Q: What does r2SCAN+rVV10 give for a single V atom adsorbed on clean TaC(100)?
A: The nearest C neighbor distance in the transition-state geometry of the most favorable hop is 2.10 Å, the transition-state height above the clean surface's topmost atom, for the lowest-barrier hop is 1.78 Å, the Bader partial charge at the lowest-barrier hop's transition state is 0.59 e and the abs(m_s) of the adatom from Hirshfeld partitioning, saddle point of the lowest-barrier hop is 2.71 μB.

Task: estimate the r2SCAN+rVV10 result for an isolated Ru atom adsorbed on graphene at +1.5% biaxial strain.
Answer: nearest C neighbor distance in the transition-state geometry of the most favorable hop 2.01 Å, transition-state height above the clean surface's topmost atom, for the lowest-barrier hop 2.00 Å, Bader partial charge at the lowest-barrier hop's transition state 0.37 e and abs(m_s) of the adatom from Hirshfeld partitioning, saddle point of the lowest-barrier hop 1.87 μB

Q: What does r2SCAN+rVV10 give for Ru/Ir(111) (single Ru adatom, 0.25 ML C) (remark: the added element's arrangement is assumed)?
A: The nearest C neighbor distance in the transition-state geometry of the most favorable hop is 1.87 Å, the transition-state height above the clean surface's topmost atom, for the lowest-barrier hop is 0.94 Å, the Bader partial charge at the lowest-barrier hop's transition state is 0.50 e and the abs(m_s) of the adatom from Hirshfeld partitioning, saddle point of the lowest-barrier hop is 1.40 μB.